First-principles data

Compound, Symmetry, Case, Functional, Remark, Result
the reaction CH3CH2C(O)CHCCHC* + O* → CH3CHC(O)CHCCHC* + OH* on Ru(0001), -, -, r2SCAN+rVV10//rev-vdW-DF2, "the same calculation in rev-vdW-DF2 missed its lab check; the barrier may be too low, as DFT didn't follow the whole path", activation energy Ea (reference: reactants adsorbed separately) 1.41 eV
amorphous InGaZnO4, -, "O atom (bonded to 2 In and 1 Ga; 2.97 Å from the defect) at an O vacancy (charge +2; the missing O was bonded to 1 In and 3 Zn; nearest metals Zn at 2.0 Å, Zn at 2.1 Å, In at 2.3 Å, Zn at 2.6 Å and In at 3.2 Å)", DFT-r2SCAN, "such values missed their lab check; a learned potential made the glass; the sign means little, as η is near 1", NQCC C_Q for ¹⁷O -3.73 MHz; electric field gradient asymmetry parameter 0.99
Rh, No. 225, "suspended (110)-oriented film, 0.67 nm in thickness,, 5-atomic-layer slab, ordered F adsorption on the top side at a coverage of 9.8 × 10¹⁴ atoms/cm²", DFT-r2SCAN, "this method missed its lab check on elements' work functions; magnetic here, unlike the bulk, perhaps spuriously", mean work function φ (upper and lower surfaces) 5.93 eV
free pair of neutral vanadium and rubidium atoms, -, "lowest state found, E(AB) − E(A) − E(B)", scalar-relativistic ωB97M-V, not checked against measurements, pair interaction energy at an interatomic distance of 1.2 Å 55.46 eV; pair interaction energy at an interatomic distance of 1.3 Å 37.18 eV; pair interaction energy at an interatomic distance of 1.4 Å 25.06 eV; pair interaction energy at an interatomic distance of 1.5 Å 16.87 eV; pair interaction energy at an interatomic distance of 1.6 Å 11.32 eV; pair interaction energy at an interatomic distance of 1.8 Å 5.058 eV
NFBr + Br channel of gas-phase NFBr2 dissociation, -, -, PBE0-D3(BJ)//ωB97X-D3(BJ), not checked against measurements, bond dissociation energy (BDE) at 0 K 1.06 eV
Ru(CO)2 adsorbed on the (100) facet of RuAl with Al as the terminating layer, -, -, rev-vdW-DF2, -, minimum bond length from adsorbed-species ruthenium to surface aluminum 2.53 angstrom; shortest bond from adsorbate Ru to surface Ru 2.98 angstrom; Ru-C bond length of the adsorbed species 1.90 angstrom; C-O bond length of the adsorbed species 1.17 angstrom
Si-terminated tetragonal WSi2(112) with an adlayer of C atoms, -, lateral cell area: 1.24 nm², RPBE//rev-vdW-DF2, not checked against measurements, "mean formation energy per adsorbate at 0.8 per nm², against CH4(g) and H2(g) 2.46 eV"
non-crystalline Ta2O5 with 4.7 surface OH groups per square nanometer, -, "reaction [C2H3O2]H* + Ru(EtCp)2 → [C2H3O2]Ru(EtCp)* + EtCpH (Ru(EtCp)2 = bis(ethylcyclopentadienyl)ruthenium) at a full inhibitor layer of acetic acid (bound by AcOH + OH* → C2H3O2* + H2O; 3.9 per nm²), 1.27 nm² supercell, gas pressure 10 Pa", transition-state theory on ωB97M-V//r2SCAN+rVV10, not checked against measurements; one patch of a glass that a learned potential made; the reference layer relaxed to a lower form; the slab has a lower form; with estimated vibrations, "activation energy of the reaction from the adsorbed state, from the local Arrhenius slope at 250 °C 1.78 eV; log10(k/s⁻¹) from the adsorbed state at 250 °C -3.3; log10(k_−1/s⁻¹) for the reverse step at 250 °C 7.7; Arrhenius-form activation energy for release of the gaseous product from the surface at 250 °C 0.60 eV; log10(k_des/s⁻¹) of the gaseous product at 250 °C 9.2; log10 of the reactive sticking probability at 250 °C -13.6"
W2B, No. 140, r2SCAN-relaxed structure, DFT-HSE06, the lattice has imaginary phonons at 295 K in one or more functionals, ballistic conductance per unit area across the (001) plane 0.898 ×10¹⁵ S/m²; ballistic conductance per unit area across the (100) plane 0.763 ×10¹⁵ S/m²; ballistic conductance per unit area across the (110) plane 0.822 ×10¹⁵ S/m²; ballistic conductance per unit area across the (101) plane 0.857 ×10¹⁵ S/m²; ballistic conductance per unit area across the (111) plane 0.849 ×10¹⁵ S/m²
"amorphous WO3 surface bearing 4.1 OH groups per square nanometer, a model of the native oxide on W metal", -, "bis(ethylcyclopentadienyl)ruthenium adsorbed on a full inhibitor layer of trimethoxy(propyl)silane (bound by Si(nPr)(OMe)3 + H* → SiC5H13O2* + CH4O; 2.0 per nm²), less one molecule per cell,, slab cell with a surface area of 1.46 nm²", HSE06-D3(BJ)//r2SCAN+rVV10, not checked against measurements; one patch of a glass that a learned potential made, molecular ΔE_ads (negative for binding) -1.17 eV
IrSi, No. 62, missing Si atom, r2SCAN + defect scattering theory, "not checked against measurements; the crystal distorts easily, so it may depend on the cell; only the initial slope, as a whole at.% may add far less; may not be converged with the cell's size; may depend on the cell's size", "orientationally averaged specific residual resistivity (dilute limit) 265 μΩ cm per at.%; a-axis residual resistivity per atomic percent in the dilute limit 513 μΩ cm per at.%; Δρ0,b/c in the dilute limit 45.0 μΩ cm per at.%; c-axis residual resistivity per atomic percent in the dilute limit 238 μΩ cm per at.%"
free-standing (011) slab of polar orthorhombic (Pca21) Hf0.5Zr0.5O2 with 5 cation layers, -, "Ps along c, interleaved Hf and Zr atomic layers, nothing adsorbed", r2SCAN+rVV10, not checked against measurements; it may have no barrier to the lower form; only metastable, average metal–oxygen bond distance for O bonded to 2 cations at the negatively poled surface 2.00 angstrom; average partial charge (Bader) of O with cation coordination number 2 at the negative polar surface -1.24 e; average metal–oxygen bond distance for O bonded to 3 cations at the negatively poled surface 2.12 angstrom; average partial charge (Bader) of O with cation coordination number 3 at the negative polar surface -1.31 e
dissociation of cyclo[CH(O)CH2CH2CHCHCH2CH2CH]* into COD* and O* on the Cu(111) surface, -, "cod: 1,5-cyclooctadiene", rev-vdW-DF2, -, "stretched O-C bond length in the TS geometry (bond breaking) 1.92 angstrom; transition-state imaginary-mode wavenumber with immobile slab atoms, sign dropped 439 cm⁻¹; net Bader charge of the adsorbate at the transition state -0.84 e; ZPVE correction to the forward barrier height -0.07 eV"
CaF2, No. 225, interstitial Li atom, DFT-r2SCAN, this charge state isn't settled, nearest-neighbor Li-F distance (charge state +1) 2.19 angstrom
"tetragonal (P42/nmc) phase of Hf0.75Zr0.25O2 doped with Ga on 6.25% of cation sites, with 1.56% of the O sites vacant for charge compensation", -, "zero stress, one Hf23Zr7Ga2O63 special quasirandom structure (SQS)", DFT-PBEsol, "not checked against measurements; the tetragonal cell is distorted, and is tetragonal only on average; the atoms moved further after the cell was relaxed, which leaves some stress", short lattice constant of the pseudocubic cell 5.051 angstrom; intermediate edge length of the pseudocubic cell 5.063 angstrom; longest cell edge in the pseudocubic setting 5.161 angstrom
gas-phase dissociative electron attachment e⁻ + SiH(NMe2) → Si(NMe2) + H⁻, -, -, CCSD(T)//ωB97X-D3(BJ), not checked against measurements, 0 K thermochemical threshold energy 2.50 eV
"amorphous MoO3 slab with a surface OH density of 4.1 per nm², modeling the native oxide on molybdenum", -, "acetylacetone (enol) adsorbed, 1.46 nm² supercell, gas pressure 10 Pa", transition-state theory on r2SCAN+rVV10, not checked against measurements; a structure isn't fully relaxed; one patch of a glass that a learned potential made, "log10 θ_mol,eq (fractional, non-reactive) at 250 °C -4.7"
the gas-phase dissociation TaF4Cl → TaF4 + Cl, -, -, CCSD(T)//ωB97X-D3(BJ), not checked against measurements, bond dissociation energy (BDE) at 0 K 4.25 eV
organosilicate glass (SiCOH) with CH2 as a quarter of its bridges (modelled as Si32C16O48H32), -, one HCl molecule, r2SCAN+rVV10, "not checked against measurements; the glass is a bond-switching model; in some cells the top is approximate, as no saddle converged, or what the saddle joins is unconfirmed, or the barrier is only a lower bound for its path, or a lower path may be missing", "median permeation activation energy EP (5 cells, maximum along the most favorable pathway through the glass, measured from the free gas) 0.63 eV; activation energy for permeation with ZPE correction (peak of the most favourable route through the glass, measured from the free gas, median across 5 cells) 0.69 eV; median diffusion barrier over 5 cells (highest point on the lowest-barrier path through the glass, relative to the lowest-energy site) 1.10 eV; diffusion activation barrier ED with zero-point vibrational energy (deepest well to the highest point on the easiest path through the amorphous matrix, median for 5 cells) 1.11 eV"
wurtzite GaN, -, "interstitial Ti atom, total spin moment of 1 μB in the +3 charge state and 2 μB in the +2 charge state", HISS, such values missed their lab check, "E_rel (q = +3, from the q = +2 geometry) 0.89 eV; E_rel (q = +2, from the q = +3 geometry) 1.16 eV"
"Mo(110), with half a layer of O in threefold hollows (2×1)", -, "C atom (bonded to 3 H and N; one of 8 alike) of intact adsorbed Sn(NMe2)4, coverage 0.89 per nm²", r2SCAN+rVV10, -, d_min(C–H) 1.09 angstrom; max. C-H bond distance 1.10 angstrom; r(C-N) 1.45 angstrom; vertical distance above the highest heavy atom of the adsorbate-free surface 4.5 angstrom
amorphous Si3N4 with 4.3 NH2 and 4.3 NH per nm², -, "reaction CF3C2H4SH → C3H4F3S* + H* (by S-H scission, opening one of the surface's Si-N bonds), 1.16 nm² cell", r2SCAN+rVV10, its edge-sharing tetrahedra may be unusually reactive; one patch of a glass that a learned potential made; the slab has a lower form, bond distance of the new H-N bond in the final state 1.01 angstrom; bond distance of the new S-Si bond in the final state 2.18 angstrom
Y4PdGa12, No. 229, r2SCAN-relaxed structure, HSE06 + Boltzmann transport with a constant mean free path, the same calculation in r2SCAN missed its lab check, nH(295 K) from the magnitude of the mean Hall coefficient 0.853 ×10²² cm⁻³; Hall-effect mobility at 295 K per nm of carrier mean free path 2.73 cm2/V·s
Cl/Si0.5Ge0.5(100)-(2×1) at a coverage of 1 Cl per dimer atom, -, "recoil ejection of GeCl from the surface, kick 25° from the outward normal at a random open azimuth to the group GeCl as a whole, which has 2 Ge-Ge and 1 Ge-Si bonds to the surface and whose Ge lies 2.05 Å below the highest atom, 1.22 nm² cell at 0 K, one trajectory after a recoil of 7.157 eV", r2SCAN molecular dynamics, -, Δr_max of the slab atoms as the ejected GeCl comes clear 1.13 angstrom